According to DFT-r2SCAN, an Ag-for-Ga substitution (Ag(Ga)) in CuAu-I ordered As2GaIn (net magnetization 0 μB (q = 0), 1 μB (q = -1)) (remark: the spin is unsure; such values missed their lab check) has an E(q = 0, Req of q = -1) − E(q = 0, Req of q = 0) of 0.04 eV, a Huang-Rhys parameter for charge state 0, from the relaxed geometry of charge state -1 of 2.3, an energy of the effective phonon mode at charge 0, 1D configuration coordinate for the 0/-1 transition of 11 meV, an E(q = -1, Req of q = 0) − E(q = -1, Req of q = -1) of 0.04 eV, a Huang-Rhys parameter for charge state -1, from the relaxed geometry of charge state 0 of 2.5 and an energy of the effective phonon mode at charge -1, 1D configuration coordinate for the 0/-1 transition of 12 meV.

At the DFT-r2SCAN level, Sn on Y's site in cubic Y2O3 [Ia-3] (on the Y site with 6 O neighbours at a mean 2.28 Å, net spin 0 μB at charge -1 and 1 μB at charge -2) (remark: one charge is never the lowest (negative U); such values missed their lab check) shows an E(q = -1, Req of q = -2) − E(q = -1, Req of q = -1) of 1.37 eV, a Huang-Rhys parameter for charge state -1, from the relaxed geometry of charge state -2 of 50, an energy of the effective phonon mode at charge -1, 1D configuration coordinate for the -1/-2 transition of 23 meV and an energy of the effective phonon mode at charge -2, 1D configuration coordinate for the -1/-2 transition of 18 meV.